Computed values

GaAlPSb (Pmm2)
functional: DFT-PBEsol
compression modulus: 66 GPa

orthorhombic Zn₄SSe₂Te (#38)
functional: Stillinger-Weber (force field)
compression modulus: 80 GPa

tetragonal In₂NAs (#115)
functional: DFT (LDA)
compression modulus: 88 GPa

monoclinic ZrTi₆N₇ (#12)
functional: GFN1-xTB (tight binding)
compression modulus: 230 GPa